Task: estimate the HSE06 result for Ga3Al2N2As3 [R3m] (on the lattice of Ga3Al2N2P3).
Answer: calculated bandgap energy 0.00 eV

Task: estimate the BLYP result for Mg4STe3 [R3m] (remark: doubtful: it includes the strain energy of another functional's geometry).
Answer: formation energy per atom -1.15 eV per atom

Q: What does PET-MAD-S 1.6 (machine-learned potential) give for InGa3As2P2 [Amm2]?
A: The cell volume per atom is 22.9 Å^3/atom.

Task: estimate the r2SCAN result for Ag3CuAu2Sn2 [Amm2] (on the lattice of Ag3CuNi2Sn2).
Answer: dimensionless electron–phonon coupling λel-ph 0.294 and mean free path of electrons at 300 K 15.23 nm

Task: estimate the HISS result for L10 MnPd [P4/mmm] (remark: not the ground state).
Answer: N(E) within ~0.2 eV of EF 0.285 states/eV per atom, degree of spin polarisation around EF -6.12 % and largest single-site spin moment (m_max) 4.569 μB
Experimentally, MnPd (CuAuI type, P4/mmm) has an ordered moment of 4.4 μB (for Mn, 298 K, neutron diffraction).

Task: estimate the SevenNet-0 (machine-learned potential) result for TlRbSe [F-43m] (remark: without LO-TO splitting).
Answer: ω_max(Γ) 90 cm⁻¹

Q: What does MACE-MPA-0 (machine-learned potential) give for Ti5MoCo4 [P4/mmm] (remark: without LO-TO splitting)?
A: The ω_max(Γ) is 313 cm⁻¹.

Task: estimate the PBEsol result for Y2CuIn [P4/mmm] (remark: doubtful).
Answer: average band velocity magnitude at EF 2.909 10⁵ m/s

Task: estimate the MACE-MPA-0 (machine-learned potential) result for Y6ZnAg [I4/mmm].
Answer: vt (polycrystal) 2.111 km/s and θD from elastic constants 229.8 K

Task: estimate the HISS result for L12 MnNi3 (-1% uniaxial strain along [001]) (remark: doubtful: the run may have ended in a false, metastable or unconverged electronic or spin state; without LO-TO splitting).
Answer: ω_max(Γ) 298 cm⁻¹

Task: estimate the r2SCAN result for Cu3BiSe4 [I-42m].
Answer: N(E) within ~0.4 eV of EF 0.572 states/eV per atom

Task: estimate the r2SCAN result for Ca3Y2LuRh6 [Cmmm].
Answer: calculated bandgap energy 0.00 eV

Q: What does PBEsol give for KBa2BiO5 [Immm] (-1% biaxial strain in the (010) plane)?
A: The energy relative to the unstrained structure is 2.007 meV/atom and the average in-plane stress (tensile positive) is -1.750 GPa.

Q: What does sX-LDA give for stannite-type Ag2ZnSnS4?
A: The calculated bandgap energy is 1.15 eV.

Task: estimate the r2SCAN result for B3PAsSb [P3m1] (at 4 GPa).
Answer: cell volume per atom 14.1 Å^3/atom

Task: estimate the r2SCAN result for GeAl2O4 [Ama2].
Answer: mean clamped-ion dielectric constant 3.114 and direction-averaged n(0) 1.765